DFT results

We ran PBEsol on Be2ZnCdSe4 (I-4) and found that its isotropic aggregate VP is 4.657 km/s, its polycrystalline transverse sound velocity is 2.539 km/s and its ΘD (elastic) is 307.9 K.
When TaW2Ru (F-43m) is calculated with PET-OMat-S (machine-learned potential), the isotropic aggregate VP is 4.902 km/s, the polycrystalline transverse sound velocity is 2.508 km/s and the ΘD (elastic) is 331.4 K.
We ran PBEsol on Hf2TiV6Mn3 (Immm) and found that its isotropic aggregate VP is 5.408 km/s, its polycrystalline transverse sound velocity is 2.475 km/s and its ΘD (elastic) is 347.1 K.
When Hf3ScPd2Au6 (I4mm) is calculated with PBEsol, the isotropic aggregate VP is 3.953 km/s, the polycrystalline transverse sound velocity is 1.871 km/s and the ΘD (elastic) is 241.2 K.
When ScHfRuFe (F-43m) is calculated with MACE-MPA-0 (machine-learned potential), the isotropic aggregate VP is 5.318 km/s, the polycrystalline transverse sound velocity is 2.893 km/s and the ΘD (elastic) is 380.4 K.
When TiRh7 (Fm-3m) is calculated with PET-MAD-S 1.6 (machine-learned potential), the isotropic aggregate VP is 5.989 km/s, the polycrystalline transverse sound velocity is 3.435 km/s and the ΘD (elastic) is 473.5 K.
When BaPtAu4 (Cmmm) is calculated with HSE06, the isotropic aggregate VP is 3.257 km/s, the polycrystalline transverse sound velocity is 1.629 km/s and the ΘD (elastic) is 195.4 K.
We ran PET-OMat-S (machine-learned potential) on Pt7Zn (Fm-3m) and found that its isotropic aggregate VP is 3.834 km/s, its polycrystalline transverse sound velocity is 1.642 km/s and its ΘD (elastic) is 222.1 K.
We ran MACE-MPA-0 (machine-learned potential) on In2Al2PSbAs2 (Pm) and found that its isotropic aggregate VP is 4.615 km/s, its polycrystalline transverse sound velocity is 2.420 km/s and its ΘD (elastic) is 268.9 K.
We ran HISS+SOC on Sr4SeTeS2 (Cmmm) and found that its isotropic aggregate VP is 4.514 km/s, its polycrystalline transverse sound velocity is 2.672 km/s and its ΘD (elastic) is 281.3 K.
We ran PBEsol on La4Zn4As3P (Imm2) and found that its isotropic aggregate VP is 4.611 km/s, its polycrystalline transverse sound velocity is 2.668 km/s and its ΘD (elastic) is 318.0 K.
When Mo6IrPt (Pm-3) is calculated with r²SCAN, the isotropic aggregate VP is 5.694 km/s, the polycrystalline transverse sound velocity is 2.722 km/s and the ΘD (elastic) is 365.8 K.